Computed values

Compound & System & Theory & Remark & Result \\
\hline
free-standing HfO2 slab (parent phase: polar orthorhombic Pca21, orientation: (011), cation layers: 6) & polar axis along c, clean surfaces & r2SCAN+rVV10 & not checked against measurements; it may have no barrier to the lower form; only metastable & layer-averaged bond length for cation layer 1 (layer 1 at the positive polar face) 2.031 Å; layer-averaged bond length for cation layer 2 (layer 1 at the positive polar face) 2.111 Å; layer-averaged bond length for cation layer 3 (layer 1 at the positive polar face) 2.110 Å; layer-averaged bond length for cation layer 4 (layer 1 at the positive polar face) 2.124 Å; layer-averaged bond length for cation layer 5 (layer 1 at the positive polar face) 2.120 Å; layer-averaged bond length for cation layer 6 (layer 1 at the positive polar face) 2.078 Å \\
a free-standing (001) film of 6 cation layers cut from polar orthorhombic (Pca21) ZrO2 & polar axis c, with 2 NH3 taken up on each face per 27 Å² cell, faces named by its polarization as cut & r2SCAN+rVV10 & not checked against measurements; the film left that phase as it relaxed, and what it became depends on the search & layer-averaged bond length for cation layer 1 (layer 1 at the positive polar face) 2.149 Å; layer-averaged bond length for cation layer 2 (layer 1 at the positive polar face) 2.126 Å; layer-averaged bond length for cation layer 3 (layer 1 at the positive polar face) 2.129 Å; layer-averaged bond length for cation layer 4 (layer 1 at the positive polar face) 2.127 Å; layer-averaged bond length for cation layer 5 (layer 1 at the positive polar face) 2.128 Å; layer-averaged bond length for cation layer 6 (layer 1 at the positive polar face) 2.147 Å \\
a free-standing (100) film of 6 cation layers cut from monoclinic (P21/c) Hf0.5Zr0.5O2 & Hf and Zr in alternate planes, at +1.5% biaxial strain, bare & r2SCAN+rVV10 & not checked against measurements & mean nearest-neighbor cation–anion distance in cation layer 1 from the surface (two-face average) 2.080 Å; mean nearest-neighbor cation–anion distance in cation layer 2 from the surface (two-face average) 2.139 Å; mean nearest-neighbor cation–anion distance in cation layer 3 from the surface (two-face average) 2.143 Å \\